{"compound": "the transition state of the gas-phase silylation Sn(CH3)4 + SiH4 → Sn(SiH3)(CH3)3 + CH4", "system": "singlet path", "method": "ωB97X-D3(BJ)", "breaking Sn–C bond length [Å]": 2.40, "Sn-C Mayer bond order (breaking bond)": 0.50, "breaking H–Si bond length [Å]": 2.08, "H-Si Mayer bond order (breaking bond)": 0.40, "bond-forming Sn···Si distance [Å]": 3.15, "Mayer bond order of the developing tin–silicon bond": 0.28}
{"compound": "gaseous SnMe⁻", "system": "triplet, anion of: methyltin", "method": "ωB97X-D3(BJ)", "distance between Sn and C [Å]": 2.254}
{"compound": "gaseous SnMe(NH2)2⁻", "system": "singlet, anion of: diamido(methyl)tin", "method": "ωB97X-D3(BJ)", "distance between Sn and C [Å]": 2.212, "Sn–N distance (center to ligand) [Å]": 2.143, "angle between the Sn–C and Sn–N bonds [deg]": 91, "angle between two Sn–N bonds [deg]": 101}
{"compound": "gaseous Sn(nBu)Cl2⁺", "system": "singlet, cation of: butyldichlorotin", "method": "ωB97X-D3(BJ)", "Sn–C distance (center to ligand) [Å]": 2.106, "Sn–Cl distance (center to ligand) [Å]": 2.249, "smallest C–Sn–Cl valence angle [deg]": 123, "θ_max(C–Sn–Cl) [deg]": 126, "angle between two Sn–Cl bonds [deg]": 110}
{"compound": "gaseous SnMe(SiH3)⁻", "system": "doublet, anion of: methyl(silyl)tin", "method": "ωB97X-D3(BJ)", "distance between Sn and C [Å]": 2.241, "distance between Sn and Si [Å]": 2.599, "angle between the Sn–C and Sn–Si bonds [deg]": 90}
{"compound": "gaseous Sn(iPr)⁺", "system": "singlet, cation of: isopropyltin", "method": "ωB97X-D3(BJ)", "Sn–C distance (center to ligand) [Å]": 2.110}
{"compound": "bimolecular gas-phase exchange SnCl4 + Zn(C2H5)2 → Sn(C2H5)Cl3 + Zn(C2H5)Cl", "method": "ωB97X-D3(BJ)", "d(Sn–C) of the new bond in the first product [Å]": 2.11, "Mayer bond order of the new Sn-C bond in the first product": 1.02, "Hirshfeld stockholder charge on the first product's tin atom [e]": 0.54, "Zn–Cl internuclear separation for the new bond in the second-listed product [Å]": 2.11, "Mayer bond index for the Zn-Cl bond formed in the second product": 1.02, "Hirshfeld (stockholder) charge on the second product's Zn atom [e]": 0.50}
{"compound": "gaseous SnMe3(OMe)", "system": "name: methoxotrimethyltin", "method": "ωB97X-D3(BJ)", "Sn–C distance (center to ligand) [Å]": 2.129, "distance between Sn and O [Å]": 1.980, "minimum bond angle θ(C–Sn–C) [deg]": 112, "largest C–Sn–C bond angle [deg]": 114, "smallest C–Sn–O valence angle [deg]": 103, "θ_max(C–Sn–O) [deg]": 107}
{"compound": "gaseous SnMe(NMe2)3", "method": "PBE0-D3(BJ)", "Sn-C bond distance, center to ligand [Å]": 2.135, "Sn-N bond distance, center to ligand [Å]": 2.029, "IAO atomic charge at the Sn center [e]": 1.41, "Q_Bader of the central Sn [e]": 2.02}
{"compound": "gaseous SnMe3(OPh)", "method": "PBE0-D3(BJ)", "Sn-C bond distance, center to ligand [Å]": 2.138, "Sn-O bond distance, center to ligand [Å]": 2.008, "IAO atomic charge at the Sn center [e]": 1.37, "Q_Bader of the central Sn [e]": 1.80}
{"compound": "gaseous Sn(tBu)(NMe2)2⁺", "system": "singlet, cation of: (tert-butyl)bis(dimethylamido)tin", "method": "ωB97X-D3(BJ)", "Sn–C distance (center to ligand) [Å]": 2.148, "Sn–N distance (center to ligand) [Å]": 1.947, "smallest C–Sn–N valence angle [deg]": 121, "θ_max(C–Sn–N) [deg]": 127, "angle between two Sn–N bonds [deg]": 112}
{"compound": "gaseous SnMe(SiH3)", "system": "name: methyl(silyl)tin", "method": "ωB97X-D3(BJ)", "distance between Sn and C [Å]": 2.180, "distance between Sn and Si [Å]": 2.606, "angle between the Sn–C and Sn–Si bonds [deg]": 90}